[MACE-MPA-0 (machine-learned potential)] Tl2CoSnTe4 (I-42m): highest Γ-point phonon frequency of the simulation cell = 200.9 cm-1
[PET-OMat-S (machine-learned potential)] Ni2AuIn (Pm-3m): highest Γ-point phonon frequency of the simulation cell = 210.0 cm-1, energy per atom referenced to the Fm-3m atomic arrangement = 42.95 meV/atom
[GGA-PBEsol] CmS2 (P21/m), +1.6% uniaxial strain along [001]: highest Γ-point phonon frequency of the simulation cell = 304.5 cm-1, maximum site-projected spin moment = 6.547 μ_B, energy difference ΔE with respect to the unstrained lattice = 2.050 meV/atom, uniaxial tensile stress (negative in compression) = 2.154 GPa
[PET-OMAD-S (machine-learned potential)] LiZrIrSn (P-43m): highest Γ-point phonon frequency of the simulation cell = 439.6 cm-1, energy per atom referenced to the F-43m atomic arrangement = 223.1 meV/atom
[SevenNet-l3i5 (machine-learned potential)] NaLi2Ba3SbBi2 (Cm): highest Γ-point phonon frequency of the simulation cell = 233.8 cm-1, energy per atom referenced to the Amm2 atomic arrangement = 2.394 meV/atom
[PET-MAD-S 1.6 (machine-learned potential)] La2GaAl2Sn (Ama2): highest Γ-point phonon frequency of the simulation cell = 313.9 cm-1, energy per atom referenced to the P-6m2-ordered phase with 25% unlike pairs = -27.31 meV/atom
[PET-OMat-S (machine-learned potential)] HfNbCrN3 (C2/c): highest Γ-point phonon frequency of the simulation cell = 638.4 cm-1, energy per atom referenced to the Imm2 atomic arrangement = -21.40 meV/atom
[MACE-MPA-0 (machine-learned potential)] NaBaAgHfS4 (P-42c): highest Γ-point phonon frequency of the simulation cell = 357.7 cm-1, energy per atom referenced to the I-4 atomic arrangement = 7.653 meV/atom
[rev-vdW-DF2] sodium hydrogen selenide (C2/m): highest Γ-point phonon frequency of the simulation cell = 2273 cm-1, median optical transition energy = 6.278 eV, total-energy difference E − E_P4/nmm = 36.99 meV/atom
[SevenNet-0 (machine-learned potential)] BaAgPO4 (P-421m): highest Γ-point phonon frequency of the simulation cell = 955.5 cm-1, energy per atom referenced to the I-4 atomic arrangement = 53.03 meV/atom
[PET-OMat-S (machine-learned potential)] Tl2SbBi (Ima2): highest Γ-point phonon frequency of the simulation cell = 124.4 cm-1, energy per atom referenced to the P-4m2 atomic arrangement = 0.649 meV/atom
[HSEsol] Cs2CrF4 (I4/mmm) (remark: not the ground state): highest Γ-point phonon frequency of the simulation cell = 457.6 cm-1, maximum site-projected spin moment = 3.306 μ_B
[GGA-PBEsol] NaCuIn2Se4 (Ama2): highest Γ-point phonon frequency of the simulation cell = 253.6 cm-1, energy per atom referenced to the I-42m atomic arrangement = 51.99 meV/atom
[PET-OMat-S (machine-learned potential)] Pd2CuGe (Pmmn): highest Γ-point phonon frequency of the simulation cell = 203.7 cm-1
[PET-OMat-S (machine-learned potential)] KNaMnH6 (P42/mmc): highest Γ-point phonon frequency of the simulation cell = 1736 cm-1, energy per atom referenced to the F-43m atomic arrangement = -0.447 meV/atom
[SevenNet-l3i5+D3(BJ) (machine-learned potential)] RbScGaF7 (Imma): highest Γ-point phonon frequency of the simulation cell = 568.2 cm-1, energy per atom referenced to the Amm2 atomic arrangement = -10.34 meV/atom
[MACE-MPA-0 (machine-learned potential)] AuCu3-type ScGa3: highest Γ-point phonon frequency of the simulation cell = 244.7 cm-1
[SevenNet-0 (machine-learned potential)] TaV3Ir2Co4 (Pmn21): highest Γ-point phonon frequency of the simulation cell = 287.6 cm-1
[EAM (force field)] TaPt6Pb (Cmmm), Cmmm order (remark: doubtful: it relaxed to a cell whose proportions differ from the given one's by over 8%): highest Γ-point phonon frequency of the simulation cell = 173.8 cm-1, energy per atom referenced to the P4/mmm atomic arrangement = -19.33 meV/atom
[GGA-PBEsol] Tl2MnSiS4 (I-42m): highest Γ-point phonon frequency of the simulation cell = 499.8 cm-1, maximum site-projected spin moment = 4.136 μ_B
[MACE-MPA-0 (machine-learned potential)] CdPd5Zn2 (P42/mmc): highest Γ-point phonon frequency of the simulation cell = 209.2 cm-1, energy per atom referenced to the I4/mmm atomic arrangement = -24.01 meV/atom
[PET-OMat-S (machine-learned potential)] CsTlRuBr6 (P4/nmm): highest Γ-point phonon frequency of the simulation cell = 228.7 cm-1, energy per atom referenced to the F-43m atomic arrangement = -5.085 meV/atom
[PET-MAD-S 1.6 (machine-learned potential)] AuSnSb (P4222): highest Γ-point phonon frequency of the simulation cell = 137.4 cm-1, energy per atom referenced to the F-43m atomic arrangement = 13.03 meV/atom
[GAM] Ti2MnCdC (P4/mmm): highest Γ-point phonon frequency of the simulation cell = 735.8 cm-1
[SevenNet-l3i5 (machine-learned potential)] TaGaF3 (Pm-3m): highest Γ-point phonon frequency of the simulation cell = 391.6 cm-1
[PET-OMat-S (machine-learned potential)] GeSn2Se2Te (Fmm2): highest Γ-point phonon frequency of the simulation cell = 127.7 cm-1
[PET-OMat-S (machine-learned potential)] TaPd9Ga2 (I4/mmm), I4/mmm order with 67% unlike pairs: highest Γ-point phonon frequency of the simulation cell = 232.8 cm-1, energy per atom referenced to the P4/mmm atomic arrangement = 33.73 meV/atom
[rigid-ion Morse (force field)] SnSiO4 (P321): highest Γ-point phonon frequency of the simulation cell = 1055 cm-1
[PET-OMat-S (machine-learned potential)] MgSn2HgSe4 (Imma), Imma order with 62% unlike pairs: highest Γ-point phonon frequency of the simulation cell = 181.0 cm-1, energy per atom referenced to the P2/m atomic arrangement = 17.66 meV/atom
[PET-OMat-S (machine-learned potential)] CrCdO6I (P-31m): highest Γ-point phonon frequency of the simulation cell = 565.3 cm-1, energy per atom referenced to the P312 atomic arrangement = 285.6 meV/atom
[SevenNet-l3i5 (machine-learned potential)] BaSrIrO4 (Cmmm): highest Γ-point phonon frequency of the simulation cell = 615.3 cm-1, energy per atom referenced to the Cmcm atomic arrangement = -8.007 meV/atom
[SevenNet-0 (machine-learned potential)] BaLaFeRuO6 (P-421m): highest Γ-point phonon frequency of the simulation cell = 607.8 cm-1, energy per atom referenced to the I-4 atomic arrangement = 3.967 meV/atom